DFT results

Within HSE06, interstitial O in monoclinic hafnium oxide (charge state +1, total spin 1/2, approximate point group C1) is found to have a net spin on all the Hf atoms of -0.03 electrons and a net spin on all the O atoms of 1.03 electrons.